Computed values

At the r2SCAN+rVV10//rev-vdW-DF2 level, AlH2(N(CH3)2)* → AlH(N(CH3)2)* + H* on Al/Sc-terminated Al3Sc(111) (remark: this method puts whole depositions too far uphill) shows a reaction energy (each species adsorbed separately) of -0.22 eV.

According to HSE06-D3(BJ)//r2SCAN+rVV10, the reaction MoCl5 → MoCl4* + Cl* at a full inhibitor layer of aniline (bound by aniline + OH* → C6H6N* + H2O; 3.9 per nm²) on non-crystalline Ta2O5 with 4.7 surface OH groups per square nanometer (1.27 nm² of surface per supercell) (remark: not checked against measurements; one patch of a glass that a learned potential made; other bonds change too; the slab has a lower form) has a reaction energy (from the separated reactants to the adsorbed products) of 0.12 eV.

According to r2SCAN+rVV10//rev-vdW-DF2, the dissociation of adsorbed CH2OH into adsorbed HCHO and H on the Co/Si-terminated CoSi2(110) surface (remark: not checked against measurements) has a reaction energy (each species adsorbed separately) of -0.79 eV.

At the rev-vdW-DF2 level, the dissociation of adsorbed W(C2H5)Cl4 into adsorbed W(C2H4)Cl4 and H on W(110) (remark: this method puts whole depositions too far uphill) shows a reaction energy (each species adsorbed separately) of -0.85 eV.

At the r2SCAN+rVV10 level, the reaction SiH2(g) + H* → SiH3* (insertion in a surface bond) at a surface Si atom on H-terminated 4H-SiC(0001) (slab model with a 0.98 nm² lateral cell) (remark: not checked against measurements; a structure isn't fully relaxed) shows a reaction energy (from the separated reactants to the product) of -0.98 eV.

According to ωB97M-V//r2SCAN+rVV10, the reaction N-H* + SiH3(NiPr2) → N-SiH2(NiPr2)* + H2 (SiH3(NiPr2) = (diisopropylamino)silane) on amorphous Si3N4 with 4.3 NH2 and 4.3 NH per nm² (1.16 nm² cell) (remark: not checked against measurements; its edge-sharing tetrahedra may be unusually reactive; one patch of a glass that a learned potential made; the slab has a lower form) has a reaction energy (from the separated reactants to the adsorbed products) of -0.95 eV, a reaction energy (from the separated reactants to the separated products) of -0.90 eV, a reaction energy (from the separated reactants to the separated products, with the surface annealed) of -1.18 eV and a desorption energy of the gaseous product of 0.05 eV.

At the RPBE//rev-vdW-DF2 level, the elementary step Al(CH3CH(CH2)CH3)3Br* → Al(CH3CH(CH2)CH3)3* + Br* over the Al-terminated (110) surface of γ-TiAl (remark: this method puts whole depositions too far uphill) shows a reaction energy (each species adsorbed separately) of 0.39 eV.

At the rev-vdW-DF2//r2SCAN+rVV10 level, the reaction O-H* + Ru(EtCp)2 → O-Ru(EtCp)* + EtCpH (Ru(EtCp)2 = bis(ethylcyclopentadienyl)ruthenium) at a full inhibitor layer of aniline (bound by aniline + OH* → C6H6N* + H2O; 2.7 per nm²), less one molecule per cell, on non-crystalline TiO2 with 4.1 surface OH groups per square nanometer (1.46 nm² of surface per supercell) (remark: not checked against measurements; one patch of a glass that a learned potential made; the separated products may be too high) shows a reaction energy (from the separated reactants to the separated products) of 0.66 eV.